r2SCAN+rVV10 gives Zn(OH)2·H2O (Pna2_1) a mass per unit volume of 3.28 g/cc and an E_coh per atom of 3.63 eV per atom. r2SCAN+rVV10 predicts that Tl2PbF6 (P-3m1) has a V/N of 16.7 Å^3/atom.